compound & space group & system & functional & remark & theoretical E$_g$ [eV] & experiment \\
\hline
rhombohedral Zr$_2$Mo$_3$Ni & #166 & - & r2SCAN+rVV10 & - & 0.00 & - \\
monoclinic C$_4$H$_4$As$_8$ & #14 & - & TASK & - & 0.61 & - \\
monoclinic BeZnSe$_2$ & #8 & [010] axis strained uniaxially by +0.8% & HSE & - & 3.49 & - \\
CoCrS$_2$Br$_2$ & - & sheet, uniaxial ε = +2% along the shortest lattice translation & HSE & - & 1.40 & - \\
orthorhombic BaPbSn$_2$O$_6$ & #38 & (001) in-plane biaxial strain of -0.5% & HSE06@PBE & - & 2.47 & - \\
orthorhombic BAlPSb & #24 & - & r²SCAN & - & 0.49 & - \\
orthorhombic CV$_2$ & #60 & pressurized to 10 GPa & vdW-DF-C09 & - & 0.00 & VC0.5 (alloy, orthorhombic, Pbcn) at ambient pressure: band gap = 0 eV (a metal, no gap) \\
trigonal ordered Ga$_{2.5}$Al$_{0.5}$BN$_4$ & #156 & pressurized to 3 GPa & HSE & - & 3.98 & - \\
tetragonal GdCoPb$_5$ & #123 & lattice parameters set to GdCoIn$_5$ values & HSE & - & 0.00 & - \\
CeAu2Si2 & I4/mmm & - & MS2 & - & 0.00 & band gap = 0 eV (a metal, no gap) \\
MnFe4Al3 & P4/mmm & +2% uniaxial strain along [001] & HISS & doubtful: it relaxed to a cell whose proportions differ from the given one's by over 8% & 0.00 & - \\
orthorhombic Zr$_3$AlN & #63 & - & HSE & - & 0.00 & - \\